First-principles data

According to LDA, Mo$_{3}$SSe$_{4}$Te in Cm (under biaxial strain of -2.4% in the (100) plane) has a strain energy of 9.860 meV per atom and a mean in-plane stress σ$_{∥}$ (positive = tensile) of -3.490 GPa.

At the r²SCAN+D3(BJ)-ATM level, cubic double perovskite NbAlSr$_{2}$O$_{6}$ (+1.6% [110] uniaxial strain) shows a strain energy of 2.752 meV per atom and a uniaxial stress (+ tensile, − compressive) of 4.666 GPa.